Simulation summary

MnPd3O6 (space group Cmmm); r²SCAN+U; distance to the next valence band of its spin: 0.12 eV
KNaAmTaO5 (space group P4/nmm); r²SCAN; distance to the next valence band of its spin: 0.00 eV
Mn2Zr3Se8 (space group C2/m); r²SCAN+rVV10; distance to the next valence band of its spin: 0.10 eV
Cu3TaNbO8 (space group P1); r²SCAN; distance to the next valence band of its spin: 0.08 eV
WBr2Cl2 (space group C2/m); r²SCAN+U+rVV10; distance to the next valence band of its spin: 0.11 eV
GdTa3O9 (space group P21/m); r²SCAN; distance to the next valence band of its spin: 0.00 eV
Li3Fe(BO3)2 (space group P-1); r²SCAN+U; distance to the next valence band of its spin: 0.00 eV
Rb3MoF6 (space group P21/c); r²SCAN+U; distance to the next valence band of its spin: 0.00 eV
YFe2Br8 (space group Cm); r²SCAN+U+rVV10; distance to the next valence band of its spin: 0.11 eV
MgFe2PdO6 (space group R3); r²SCAN+U; distance to the next valence band of its spin: 0.00 eV
Mn2Sn3O8 (space group C2/m); r²SCAN+U; distance to the next valence band of its spin: 0.70 eV
AgTcBr5 (space group C2/c); r²SCAN+rVV10; distance to the next valence band of its spin: 0.16 eV
Ti3O5 (space group Cmc21); r²SCAN+U; distance to the next valence band of its spin: 0.00 eV
ZnIrF6 (space group P-31c); r²SCAN; distance to the next valence band of its spin: 0.00 eV
Na2AgCuF6 (space group P21/c); r²SCAN; distance to the next valence band of its spin: 0.00 eV
CsGdS2 (space group R-3m); r²SCAN+rVV10; distance to the next valence band of its spin: 0.00 eV
CsKWF6 (space group P-31c); r²SCAN+U; distance to the next valence band of its spin: 0.00 eV
Cr2Ti2O7 (space group C2/m); r²SCAN+U; distance to the next valence band of its spin: 0.10 eV
C32H28Br2CuN4 (space group P-1); r²SCAN+rVV10; distance to the next valence band of its spin: 0.30 eV; distance to the valence top of the other spin: 0.29 eV
CaAgCuF6 (space group P-31c); r²SCAN; distance to the next valence band of its spin: 0.00 eV
Mn3Fe4V6O24 (space group P-1); r²SCAN+U; distance to the next valence band of its spin: 0.02 eV
Cs4UGe8O20 (space group P21/c); r²SCAN+U; distance to the next valence band of its spin: 0.00 eV; distance to the valence top of the other spin: 2.38 eV
Ba2GaRuO6 (space group Fm-3m); r²SCAN; distance to the next valence band of its spin: 0.30 eV
Ca2RuIrO6 (space group C2/m); r²SCAN; distance to the next valence band of its spin: 0.25 eV